Computed values

[RPBE on rescaled r²SCAN geometries] Al (space group Fm-3m, cubic), Br interstitial, in 1 bar HBr + 1 bar H2, provided no compound precipitates (remark: not checked against measurements; the small cell strains the interstitial, raising its energy): log₁₀ solubility of Br (Br/host atomic ratio) at 100 °C = -72.5, log₁₀ solubility of Br (Br/host atomic ratio) at 400 °C = -42.4, log₁₀ solubility of Br (Br/host atomic ratio) at 800 °C = -28.4
[r²SCAN on rescaled RPBE geometries] Ni (space group Fm-3m, cubic), Br–vacancy complex, FM order, vacancy fraction at its equilibrium value, P_Br2 = 1 bar, formation of compound phases not considered (remark: not checked against measurements; this functional tends to overestimate metals' moments): log₁₀ solubility of Br (Br/host atomic ratio) at 100 °C = -41.8, log₁₀ solubility of Br (Br/host atomic ratio) at 400 °C = -24.8, log₁₀ solubility of Br (Br/host atomic ratio) at 800 °C = -16.9
[r²SCAN+rVV10 on rescaled r²SCAN geometries] Ta2N (space group P-31m, trigonal), Br interstitial, in 1 bar HBr + 1 bar H2, provided no compound precipitates (remark: not checked against measurements; the lowest interstitial has a host atom off its site, which may take a high barrier to reach; in the undisturbed crystal it would dissolve less, bind to vacancies more strongly and perhaps move faster; the small cell strains the interstitial, raising its energy): log₁₀ solubility of Br (Br/host atomic ratio) at 100 °C = -113.5, log₁₀ solubility of Br (Br/host atomic ratio) at 400 °C = -65.3, log₁₀ solubility of Br (Br/host atomic ratio) at 800 °C = -42.9